Simulation summary

Compound, Symmetry, System, Theory, Result
BiGaS3, P21/m, -, "AMSET without the carriers' screening of phonons (r2SCAN's bands fitted to HSE06's, with spin-orbit coupling)", ratio of the best axis's peak power factor with electrons at 600 K by AMSET to the worst axis's at that doping 15.7; conductivity with 10¹⁹ electrons per cm³ at 600 K by AMSET 13 S/cm
chalcopyrite LiGaTe2, I-42d, "temperature: 600, carriers: electrons, doping: 19", r2SCAN meta-GGA, "ratio of the best axis's peak power factor with electrons at 600 K by AMSET to the worst axis's at that doping 1.6; peak figure of merit with electrons at 600 K for an assumed lattice 0.58; electrons' deformation potential 1.1 eV; electronic permittivity, as AMSET was given it 6.6; static permittivity, as AMSET was given it 9.1; polar phonon's effective energy 27 meV"
ZnHfN2, P3m1, "temperature: 600, carriers: electrons, doping: 19", r2SCAN meta-GGA, "ratio of the best axis's peak power factor with electrons at 600 K by AMSET to the worst axis's at that doping 7.6; peak figure of merit with electrons at 600 K for an assumed lattice 1.00; electrons' deformation potential 2.4 eV; electronic permittivity, as AMSET was given it 7.5; static permittivity, as AMSET was given it 33.9; polar phonon's effective energy 76 meV"
spinel ZnSc2Se4, -, "temperature: 600, carriers: electrons, doping: 19", r2SCAN meta-GGA, "ratio of the best axis's peak power factor with electrons at 600 K by AMSET to the worst axis's at that doping 1.0; peak figure of merit with electrons at 600 K for an assumed lattice 0.18; electrons' deformation potential 1.3 eV; electronic permittivity, as AMSET was given it 8.1"
MgSb2, I4122, "temperature: 600, carriers: electrons, doping: 19", r2SCAN meta-GGA, "ratio of the best axis's peak power factor with electrons at 600 K by AMSET to the worst axis's at that doping 2.1; peak figure of merit with electrons at 600 K for an assumed lattice 1.37; electrons' deformation potential 2.0 eV; electronic permittivity, as AMSET was given it 13.2; static permittivity, as AMSET was given it 17.2; polar phonon's effective energy 19 meV"
SrCu2O2, I41/amd, "temperature: 600, carriers: electrons, doping: 19", r2SCAN+U, "ratio of the best axis's peak power factor with electrons at 600 K by AMSET to the worst axis's at that doping 1.8; peak figure of merit with electrons at 600 K for an assumed lattice 0.19; electrons' deformation potential 3.0 eV; electronic permittivity, as AMSET was given it 5.1; static permittivity, as AMSET was given it 12.6"
ScSI, Pmmn, "temperature: 600, carriers: electrons, doping: 19", r2SCAN meta-GGA, "ratio of the best axis's peak power factor with electrons at 600 K by AMSET to the worst axis's at that doping 96.4; peak figure of merit with electrons at 600 K for an assumed lattice 0.57; electrons' deformation potential 1.3 eV; electronic permittivity, as AMSET was given it 5.7"
CdSb-type ZnAs, -, "temperature: 600, carriers: electrons, doping: 19", r2SCAN meta-GGA, "ratio of the best axis's peak power factor with electrons at 600 K by AMSET to the worst axis's at that doping 1.4; peak figure of merit with electrons at 600 K for an assumed lattice 1.53; electrons' deformation potential 2.6 eV; electronic permittivity, as AMSET was given it 16.4"
AgGa2AsSe2, I-4m2, "temperature: 600, carriers: electrons, doping: 19", r2SCAN meta-GGA, "ratio of the best axis's peak power factor with electrons at 600 K by AMSET to the worst axis's at that doping 1.5; peak figure of merit with electrons at 600 K for an assumed lattice 0.28; electrons' deformation potential 5.7 eV; electronic permittivity, as AMSET was given it 9.5; static permittivity, as AMSET was given it 12.3"
AlSe, P63/mmc, "temperature: 600, carriers: electrons, doping: 19", r2SCAN meta-GGA, "ratio of the best axis's peak power factor with electrons at 600 K by AMSET to the worst axis's at that doping 1.2; peak figure of merit with electrons at 600 K for an assumed lattice 0.86; electrons' deformation potential 2.9 eV; electronic permittivity, as AMSET was given it 5.9"
Sc2SeS2, Immm, "temperature: 600, carriers: electrons, doping: 19", r2SCAN meta-GGA, "ratio of the best axis's peak power factor with electrons at 600 K by AMSET to the worst axis's at that doping 1.9; peak figure of merit with electrons at 600 K for an assumed lattice 0.44; electrons' deformation potential 3.2 eV; electronic permittivity, as AMSET was given it 7.6; static permittivity, as AMSET was given it 18.4; polar phonon's effective energy 43 meV"